Simulation summary

La2Rh3PdIn2 (P3m1) by DFT-r2SCAN => avg. Im ε_inter for λ from 800 to 2500 nm 38
ZrMn3Rh4 (Im-3m) by DFT-r2SCAN => nearest-neighbour bond length d(Mn–Rh) 2.69 Å, nearest-neighbour bond length d(Zr–Rh) 2.69 Å
BiScCr2O6 (R3) by r²SCAN+U => band gap pressure coefficient 11.9 meV/GPa, calculated dE_g/d ln V -1.99 eV, volume dependence of the magnetic moment, ∂ln m/∂ln V 0.20, hydrostatic bulk modulus 168 GPa
C18H13BrO2S (P21) by r²SCAN+rVV10 => absolute value of eQV_zz/h at the bromine nucleus 570 MHz, highest nuclear quadrupole resonance frequency of bromine 285 MHz
K2ZnPu3O12 (P-1) by r²SCAN+U => formation enthalpy -2.2 eV per atom
manganese sulfate (Pnma) by r²SCAN+U => energy above hull (E_hull) 0.0 meV per atom, density ρ 3.36 g/cc; vs measured: MnSO4 (α, Cmcm): density 3.46 g/cm³ (X-ray density, from lattice constants)
Cs2UBr2Cl4 (I4/mmm) by r²SCAN+U => 5p orbital population per Cs atom (occupied states) 6.0, band center ε_5p − E_VBM of occupied Cs states -7.30 eV, 6d orbital population per U atom (occupied states) 2.2, 5f orbital population per U atom (occupied states) 2.8, band center ε_5f − E_VBM of occupied U states -0.73 eV, 4p orbital population per Br atom (occupied states) 5.4
Au7Zn2 (P-3m1) by DFT-r2SCAN => 5d orbital population per Au atom (occupied states) 9.8, occupied Au 5d band centre relative to EF -4.58 eV, 3d orbital population per Zn atom (occupied states) 10, occupied Zn 3d band centre relative to EF -7.79 eV
Na2YSbSe4 (P2/m) by DFT-HSE06 => calculated energy band gap 1.7 eV
Pd8Ga2Sn (Immm) by DFT-r2SCAN => density of states at the Fermi energy 0.32 per eV per atom
La2Mg2Rh4B (I4/mmm) by DFT-r2SCAN (remark: elastically unstable) => elastic constant C11 139 GPa, elastic constant C12 69.1 GPa, elastic constant C13 73.3 GPa, elastic constant C33 163 GPa, elastic constant C44 -9.1 GPa, elastic constant C66 24.7 GPa
La4NSe2S (P2/m) by r²SCAN+rVV10 => elastic constant C44 65.8 GPa, elastic constant C55 62.9 GPa, elastic constant C66 49.2 GPa, elastic constant C15 -23.6 GPa, elastic constant C25 24.7 GPa, elastic constant C35 0.0 GPa
Y2Rh3Sn5 (Cmc21) by DFT-r2SCAN => reflectivity at 450 nm 49 %, reflectivity at 550 nm 50 %, reflectivity at 633 nm 49 %, reflectivity at 650 nm 49 %
LaRhPdP2 (P4/nmm) by DFT-r2SCAN => formation enthalpy -1.2 eV per atom
FeCoP (P-62m) by DFT-r2SCAN => avg. Im ε_inter for λ from 800 to 2500 nm 32
NiPt6Al (Fmmm) by DFT-r2SCAN => local magnetic moment on Ni 0.93 μ_B
SrAg2Sn2 (I4/mmm) by DFT-r2SCAN => dNN(Ag–Ag) 2.70 Å, nearest-neighbour bond length d(Ag–Sn) 2.85 Å, nearest-neighbour bond length d(Sr–Ag) 3.54 Å
Ac2MnIrO8 (P-1) by r²SCAN+U => mean Mn Bader volume 6.7 Å³, mean Ac Bader volume 21.9 Å³, mean Ir Bader volume 11.4 Å³, mean O Bader volume 14.1 Å³
RbCuO (I4/mmm) by DFT-r2SCAN => effective mass of electrons 0.55 mₑ
KPt(PO4)2 (P-3) by DFT-r2SCAN => 2p orbital population per O atom (occupied states) 4.9, occupied O 2p band centre relative to EF -3.15 eV
Na2CoHfF8 (Cmmm) by DFT-HSE06 => calculated energy band gap 5.0 eV
iron(II) oxide (C2/m) by r²SCAN+U => 3d orbital population per Fe atom (occupied states) 6.2, band center ε_3d − E_VBM of occupied Fe states -3.57 eV, 2p orbital population per O atom (occupied states) 5.3, band center ε_2p − E_VBM of occupied O states -4.34 eV
Ta2NbP (Cmcm) by DFT-r2SCAN => mean Ta Bader volume 16.4 Å³, mean Nb Bader volume 15.8 Å³, mean P Bader volume 17.1 Å³
Y2Co2Ge2C (C2/m) by DFT-r2SCAN => density of states at the Fermi energy 0.48 per eV per atom